First-principles data

BaIn2Si2 (Cmcm); r2SCAN meta-GGA; mean ε2 over 800–2500 nm (interband only, no Drude term): 11
AuCuPtZn (Pmmm); r2SCAN meta-GGA; mean ε2 over 800–2500 nm (interband only, no Drude term): 29
AgIn4MgSe8 (R3m); r2SCAN+rVV10; mean ε2 over 800–2500 nm (interband only, no Drude term): 4.6
LaPt4Rh (Cmmm); r2SCAN meta-GGA; mean ε2 over 800–2500 nm (interband only, no Drude term): 52